r²SCAN gives tetragonal Cr12Ga2Zn3S24 (space group I-4m2) (600 K) a median mean free path Λ of thermal energy carriers of 100 nm, a κ-weighted median phonon speed of 3.3 km s⁻¹ and a median τ of heat-carrying phonons of 23 ps.
r²SCAN+rVV10 predicts that monoclinic SnZnSbAs (space group Cc) (300 K) has a median mean free path Λ of thermal energy carriers of 230 nm, a κ-weighted median phonon speed of 2.1 km s⁻¹ and a median τ of heat-carrying phonons of 98 ps.
r²SCAN+U predicts that trigonal V2Ga4O9 (space group P-3c1) (600 K) has a median mean free path Λ of thermal energy carriers of 8.8 nm, a κ-weighted median phonon speed of 3.8 km s⁻¹ and a median τ of heat-carrying phonons of 2.0 ps.
r²SCAN predicts that orthorhombic V2Cr2MgS8 (space group Imm2) (300 K) has a median mean free path Λ of thermal energy carriers of 21 nm, a κ-weighted median phonon speed of 3.3 km s⁻¹ and a median τ of heat-carrying phonons of 6.5 ps.
r²SCAN gives monoclinic GaCdCuS3 (space group Cm) (600 K) a median mean free path Λ of thermal energy carriers of 52 nm, a κ-weighted median phonon speed of 2.4 km s⁻¹ and a median τ of heat-carrying phonons of 20 ps.
r²SCAN predicts that Bi2MgSnO6 (space group R3) (at 300 K) has a median mean free path Λ of thermal energy carriers of 57 nm, a κ-weighted median phonon speed of 2.5 km s⁻¹ and a median τ of heat-carrying phonons of 21 ps.
r²SCAN predicts that tetragonal AlZn2AgSe4 (space group I-42m) (300 K) has a median mean free path Λ of thermal energy carriers of 78 nm, a κ-weighted median phonon speed of 1.9 km s⁻¹ and a median τ of heat-carrying phonons of 30 ps.
r²SCAN gives ζ-Fe2N-type ditungsten carbide (300 K) a median mean free path Λ of thermal energy carriers of 55 nm, a κ-weighted median phonon speed of 2.0 km s⁻¹ and a median τ of heat-carrying phonons of 35 ps.
r²SCAN predicts that orthorhombic Al3Ni5 (space group Cmmm) (300 K) has a median mean free path Λ of thermal energy carriers of 29 nm, a κ-weighted median phonon speed of 3.6 km s⁻¹ and a median τ of heat-carrying phonons of 7.4 ps.
r²SCAN gives orthorhombic indium tantalate (InTaO4) (space group Pnc2) (300 K) a median mean free path Λ of thermal energy carriers of 57 nm, a κ-weighted median phonon speed of 2.7 km s⁻¹ and a median τ of heat-carrying phonons of 17 ps.
r²SCAN predicts that triclinic CrCa2N3 (space group P-1) (300 K) has a median mean free path Λ of thermal energy carriers of 24 nm, a κ-weighted median phonon speed of 3.8 km s⁻¹ and a median τ of heat-carrying phonons of 5.4 ps.
r²SCAN+rVV10 gives CsNdHgSe3 (space group Cmcm) (at 300 K) a median mean free path Λ of thermal energy carriers of 11 nm, a κ-weighted median phonon speed of 1.4 km s⁻¹ and a median τ of heat-carrying phonons of 9.1 ps.
r²SCAN+U gives rhombohedral chromium(III) oxide (Cr2O3) (space group R-3c) (300 K) a median mean free path Λ of thermal energy carriers of 120 nm, a κ-weighted median phonon speed of 4.4 km s⁻¹ and a median τ of heat-carrying phonons of 25 ps.
r²SCAN predicts that rhombohedral lithium hexafluorobismuthate (LiBiF6) (space group R-3) (300 K) has a median mean free path Λ of thermal energy carriers of 13 nm, a κ-weighted median phonon speed of 1.8 km s⁻¹ and a median τ of heat-carrying phonons of 6.1 ps.
r²SCAN predicts that triclinic Bi4O7 (space group P-1) (300 K) has a median mean free path Λ of thermal energy carriers of 2.8 nm, a κ-weighted median phonon speed of 1.6 km s⁻¹ and a median τ of heat-carrying phonons of 2.3 ps.
r²SCAN+U predicts that monoclinic MoLaO4 (space group C2/c) (300 K) has a median mean free path Λ of thermal energy carriers of 15 nm, a κ-weighted median phonon speed of 2.9 km s⁻¹ and a median τ of heat-carrying phonons of 4.4 ps.
r²SCAN gives orthorhombic ScAgTe2O8 (space group Cmmm) (600 K) a median mean free path Λ of thermal energy carriers of 6.2 nm, a κ-weighted median phonon speed of 3.0 km s⁻¹ and a median τ of heat-carrying phonons of 2.1 ps.
r²SCAN gives monoclinic barium gallate (BaGa2O4) (space group Cc) (300 K) a median mean free path Λ of thermal energy carriers of 30 nm, a κ-weighted median phonon speed of 2.2 km s⁻¹ and a median τ of heat-carrying phonons of 13 ps.
r²SCAN predicts that V3Se4 (space group C2/m) (at 300 K) has a median mean free path Λ of thermal energy carriers of 36 nm, a κ-weighted median phonon speed of 2.6 km s⁻¹ and a median τ of heat-carrying phonons of 13 ps.
r²SCAN+rVV10 predicts that orthorhombic Ba2GeSe4 (space group Ama2) (600 K) has a median mean free path Λ of thermal energy carriers of 3.7 nm, a κ-weighted median phonon speed of 1.4 km s⁻¹ and a median τ of heat-carrying phonons of 2.2 ps.
r²SCAN+U predicts that monoclinic MnNaF4 (space group P2_1/c) (300 K) has a median mean free path Λ of thermal energy carriers of 7.8 nm, a κ-weighted median phonon speed of 2.6 km s⁻¹ and a median τ of heat-carrying phonons of 2.5 ps.
r²SCAN+rVV10 gives matlockite-type bismuth oxide bromide (300 K) a median mean free path Λ of thermal energy carriers of 20 nm, a κ-weighted median phonon speed of 1.8 km s⁻¹ and a median τ of heat-carrying phonons of 11 ps.
r²SCAN+U gives triclinic W2NiMgO8 (space group P1) (300 K) a median mean free path Λ of thermal energy carriers of 38 nm, a κ-weighted median phonon speed of 2.7 km s⁻¹ and a median τ of heat-carrying phonons of 12 ps.
r²SCAN+U gives inverse spinel NiFe2O4 (space group Imma) (at 600 K) a median mean free path Λ of thermal energy carriers of 67 nm, a κ-weighted median phonon speed of 3.9 km s⁻¹ and a median τ of heat-carrying phonons of 14 ps.
r²SCAN+U predicts that tetragonal NiSr2SbO6 (space group I4/m) (600 K) has a median mean free path Λ of thermal energy carriers of 4.5 nm, a κ-weighted median phonon speed of 2.7 km s⁻¹ and a median τ of heat-carrying phonons of 1.6 ps.
r²SCAN gives γ-bismuth triborate (600 K) a median mean free path Λ of thermal energy carriers of 1.9 nm, a κ-weighted median phonon speed of 2.3 km s⁻¹ and a median τ of heat-carrying phonons of 1.0 ps.
r²SCAN gives orthorhombic distrontium cerate (Sr2CeO4) (space group Pbam) (600 K) a median mean free path Λ of thermal energy carriers of 16 nm, a κ-weighted median phonon speed of 2.7 km s⁻¹ and a median τ of heat-carrying phonons of 4.5 ps.
r²SCAN gives Cu2ZnTiS4 (space group I-42m) (at 300 K) a median mean free path Λ of thermal energy carriers of 110 nm, a κ-weighted median phonon speed of 2.3 km s⁻¹ and a median τ of heat-carrying phonons of 44 ps.
r²SCAN+rVV10 predicts that Sr2Ca2Sb2O (space group I4/mmm) (at 300 K) has a median mean free path Λ of thermal energy carriers of 27 nm, a κ-weighted median phonon speed of 2.5 km s⁻¹ and a median τ of heat-carrying phonons of 11 ps.
r²SCAN+rVV10 gives hexagonal YbCsS2 (space group P6_3/mmc) (600 K) a median mean free path Λ of thermal energy carriers of 13 nm, a κ-weighted median phonon speed of 1.7 km s⁻¹ and a median τ of heat-carrying phonons of 7.9 ps.
r²SCAN gives monoclinic NaGeTaO5 (space group C2/c) (300 K) a median mean free path Λ of thermal energy carriers of 6.7 nm, a κ-weighted median phonon speed of 2.8 km s⁻¹ and a median τ of heat-carrying phonons of 2.4 ps.
r²SCAN+U gives double perovskite CrCa2SbO6 (300 K) a median mean free path Λ of thermal energy carriers of 47 nm, a κ-weighted median phonon speed of 3.9 km s⁻¹ and a median τ of heat-carrying phonons of 11 ps.